Simulation summary

Compound  Space group  Theory  Result
Zr4Fe5Al  P4/mmm  r2SCAN meta-GGA  zz component of the Al electric-field-gradient tensor in its principal axis system -0.34 ×10²¹ V/m²; asymmetry parameter of the electric field gradient at Al 0.00; absolute value of the nuclear quadrupole coupling constant of aluminum 1.22 MHz; highest-frequency Al NQR line 0.366 MHz
Ag5SiO4  Pnnm, orthorhombic  r2SCAN meta-GGA  calculated smallest valence-to-conduction band separation at the same k-point 0.97 eV
Ba2CuAu6Sn  C2/m, monoclinic  r2SCAN meta-GGA  product of resistivity and electron mean free path along the least favourable axis 42.0 ×10⁻¹⁶ Ω m²
CsHg2AlSe4  I222, orthorhombic  HSE06 hybrid DFT  calculated E_gap 2.26 eV
FeNi5Al2  Pbam, orthorhombic  r2SCAN meta-GGA  bulk elastic modulus 194 GPa
La4ScIn3  I4/mmm, tetragonal  r2SCAN meta-GGA  product of resistivity and electron mean free path along the least favourable axis 77.2 ×10⁻¹⁶ Ω m²
Zr2TeSe3  Cc  r2SCAN+rVV10 shifted to the HSE06 gap  static refractive index n(0) 3.45; clamped-ion dielectric permittivity ε(∞) 11.9; n(589 nm) 3.70; static electronic birefringence 0.823; birefringence at 589 nm 0.666; absorption threshold for vertical transitions at α = 1 μm⁻¹ 1.31 eV
CrCo3Ni12  P4/mmm, tetragonal  r2SCAN meta-GGA  magnetisation μ_0M 1.15 T; spin polarisation at the Fermi level -33 %
NaGe(CO3)(PO4)  P21/m  r2SCAN meta-GGA  d_NN(C–O) 1.23 Å; d_NN(P–O) 1.52 Å; d_NN(Ge–O) 1.82 Å; d_NN(Na–O) 2.39 Å
Cu6VWSe8  F-43m, cubic  r2SCAN meta-GGA  copper 3d occupation number per atom 9.7; Cu 3d-band center vs. VBM (occupied states) -3.38 eV; vanadium 3d occupation number per atom 3.9; V 3d-band center vs. VBM (occupied states) -2.74 eV; tungsten 5d occupation number per atom 5.0; W 5d-band center vs. VBM (occupied states) -4.81 eV
C2H6CsF2Ga  C2/c, monoclinic  r2SCAN+rVV10  hole effective mass at 24° from the normal to the ab plane 3.9 mₑ; hole effective mass along a direction 5° from [10−1] 22 mₑ; b-axis hole mass m_h,b 39 mₑ
Y2Br2F  C2/m, monoclinic  HSE06 hybrid DFT  calculated E_gap 1.05 eV
GeBr2  Cmce, orthorhombic  r2SCAN+rVV10 shifted to the HSE06 gap  refractive index along the a axis at 589 nm 2.63; refractive index along the b axis at 589 nm 2.59; n (E ∥ c, λ = 589 nm) 2.50
AsSe  Pmma, orthorhombic  r2SCAN+rVV10  partial DOS of As 4s states at E_F per eV and As atom 0.016; partial DOS of As 4p states at E_F per eV and As atom 0.15; partial DOS of Se 4p states at E_F per eV and Se atom 0.029
Rb3Np(PO4)2  P-3m1, trigonal  r2SCAN+U  volume 17.2 A^3/atom
La2Ni4SnSb3  P-4m2  r2SCAN meta-GGA  reflectance trough wavelength 440 nm; reflectance at the dip 39 %
Th2IrBr2  R-3m, rhombohedral  r2SCAN+rVV10  reflectance trough wavelength 620 nm; reflectance at the dip 22 %
CsEuVS4  P21/m, monoclinic  r2SCAN+rVV10  valence-band effective DOS at 300 K 1.5e+21 per cm³; energy separation to the next valence band of the same spin 0.00 eV; energy distance to the opposite-spin VBM 1.50 eV
AgZnGaS3  Cm  HSE06 hybrid DFT  calculated E_gap 1.94 eV
Na2BaMn(PO4)2  P-3m1, trigonal  r2SCAN+U  barium 5p occupation number per atom 5.9; Ba 5p-band center vs. VBM (occupied states) -11.03 eV; manganese 3d occupation number per atom 5.2; Mn 3d-band center vs. VBM (occupied states) -1.79 eV; phosphorus 3p occupation number per atom 1.1; P 3p-band center vs. VBM (occupied states) -5.73 eV
MgRhGa2  P21/c, monoclinic  r2SCAN meta-GGA  bulk elastic modulus 105 GPa
C16H20MnN6O8  P-1, triclinic  r2SCAN+rVV10  elastic constant C11 26.6 GPa; elastic constant C12 18.9 GPa; elastic constant C13 18.1 GPa; elastic constant C22 38.8 GPa; elastic constant C23 12.7 GPa; elastic constant C33 84.3 GPa
Y2NiPtAl4  Amm2  r2SCAN meta-GGA  product of resistivity and electron mean free path along the least favourable axis 33.9 ×10⁻¹⁶ Ω m²
Zr6ZnAs2  P-62m, hexagonal  r2SCAN meta-GGA  volume 20.1 A^3/atom